Crystal  Symmetry  Functional  Remark  Highest zone-center phonon [cm⁻¹]
GeSi2  Imma, No. 74  r2SCAN meta-GGA  without LO-TO splitting  504